DFT results

compound	case	functional	remark	E_f (q = 0) [eV]
O vacancy near the interface of a-SiO2 on ML MoS2	depth 1.8 Å in a-SiO2 from interface 1, 2-fold Si-coordinated site, EF = EV(1L-MoS2), O2 molecule as reference	HISS	one site in one model; not checked against measurements	5.99